DFT results

| compound | symmetry | case | functional | remark | substitutional energy [eV] |
|---|---|---|---|---|---|
| N4 Nb1 Ti1 Zr2 | #99 | oxygen on the nitrogen site (next to 4 Nb, 1 Ti and 1 Zr), 1 in 16 | SevenNet-l3i5 (machine-learned potential) | - | -1.17 |
| Pd5 V3 | #65 | titanium on the vanadium site (next to 8 Pd and 4 V), 1 in 12 | HSE | doubtful: it includes the strain energy of another functional's geometry | -0.52 |
| In5GaAs2Sb4 | Pm | Sn substituting for Sb (site 4 of 4), 1 in 8 | HSE | - | 0.18 |
| Ba2 La1 O6 Ta1 | #148 | selenium on the oxygen site, 1 in 18 | r²SCAN+D3(BJ)-ATM | - | 3.51 |